According to r²SCAN-D4//ωB97X-D3(BJ), the product complex of the gas-phase abstraction Rh(MeCp)(chd) + O → Rh(cyclo[C(CH2)CHCHCHCH])(chd) + OH (triplet; chd: 1,3-cyclohexadiene) (remark: not checked against measurements) has an enthalpy at 298 K relative to the separated reactants of -230.6 kJ/mol.
At the ωB97X-D3(BJ) level, the MoO(CH3O)2Cl2···CH3OH precursor complex on the gas-phase protolysis pathway to MoO(CH3O)3Cl + HCl (singlet state) shows a Mo-Cl distance (bond that the reaction breaks) of 2.35 Å, a Mo-Cl Mayer bond order (bond that the reaction breaks) of 0.90, a H-O distance (bond that the reaction breaks) of 0.97 Å, a H-O Mayer bond order (bond that the reaction breaks) of 0.95, a Mo-O distance (bond that the reaction forms) of 2.50 Å and a Mo-O Mayer bond order (bond that the reaction forms) of 0.15.
According to rev-vdW-DF2, Ti substituting for one Si atom at a depth of 5.3 Å in Si-terminated ZrSi2(021) (c < a < b setting, Ti moves off the lattice site on relaxation) has a height of Ti above the clean surface's top atoms of -4.47 Å, a displacement of Ti from the lattice site of 0.82 Å, a distance from Ti to the nearest Si of 2.44 Å, a distance from Ti to the nearest Zr of 2.74 Å, a Bader charge of Ti of 0.85 e and a largest displacement of a host atom of 0.27 Å.
According to rev-vdW-DF2//r²SCAN+rVV10, the reaction Pb(NMe2)2* → Pb vacancy + Pb(NMe2)2(g) at a top Pb atom (originally bonded to 7 F) on (111) crystal plane of beta-phase PbF2, as a surface (in-plane supercell area: 1.35 nm2) (remark: not checked against measurements; may include a rearrangement of the surface; the vacancy's form may be peculiar to r2SCAN+rVV10) has a desorption energy of the etch product of 1.81 eV.
At the DD-PBE0 on HSE06 geometries level, F on O's site next to F on O's site in theta-Al2O3 (C2/m) (charge -1, spin 1/2, on the O site with 3 Al at a mean 1.83 Å and the O site with 3 Al at a mean 1.79 Å, about C1 symmetry, nucleus: F with 3 Al at 1.96 to 2.02 Å and 1 F at 2.14 Å, part of the defect, 1.98 Å from the atom with the most spin) shows an isotropic ¹⁹F hyperfine coupling a of 170 MHz, an axial ¹⁹F hyperfine coupling b (A∥ = a + 2b) of 23.0 MHz and a net spin on the atom (in its Voronoi cell) of 0.027 electrons.
At the LAK on r²SCAN geometries level, an H atom (of a hydroxyl; nearest O at 0.996 and 1.66 Å; its O has Zn at 1.94 Å (which has 4 O), Zn at 2.08 Å (4 O), Zn at 2.26 Å (5 O)) at interstitial H (charge -1; as a hydroxyl; nearest metals Zn at 2.3 Å, Zn at 2.3 Å, Zn at 2.5 Å, Zn at 2.6 Å and Zn at 2.8 Å) in amorphous In-Ga-Zn oxide (In:Ga:Zn = 2:1:3) (remark: such values missed their lab check, which had only other elements; a learned potential made the glass; metals trap two of the electrons, and in HSE06 such forms are almost never as stable as charge +1; includes a lasting rearrangement of the glass) shows a quadrupole coupling C_Q of ²H of 0.202 MHz and a field-gradient asymmetry η of 0.10.
At the r²SCAN on r²SCAN+rVV10 geometries level, a surface Ta atom (bonded to H and 10 Ta, and to P of the adsorbate; 0.1 Å above the adsorbate-free surface's top heavy atom; Ta-Ta 2.86 to 3.31 Å, Ta-adsorbate P 2.61 Å) beside reacted PH3 (split into P (on Ta) and 3 × H (on Ta)) on adsorbate-free Ta(110) (at a coverage of 0.81/nm²) (remark: other products may be lower) shows a Bader charge of Ta (ground state) of 0.44 e and a Bader charge of Ta (with the core hole, counting its charge) of -0.29 e.
According to r2SCAN, a Ga atom (bonded to 4 O; 2.40 Å from the defect) at interstitial H (charge +1; as a hydroxyl; nearest metals Ga at 2.4 Å, Ga at 2.4 Å, Ga at 2.6 Å, Ga at 2.9 Å and Ga at 2.9 Å) in amorphous gallium zinc oxide with an atomic Ga:Zn ratio of 2:1 (remark: not checked against measurements; a learned potential made the glass; includes a lasting rearrangement of the glass; without the cell's charged background, about 0.2 eV higher per unit of positive charge; with the core hole its sign may differ) has an initial-state Ga 1s binding-energy shift (relative to its element's mean in the defect-free film) of -0.11 eV and an initial-state Ga 1s binding-energy shift (relative to the same atom without the defect) of 0.01 eV.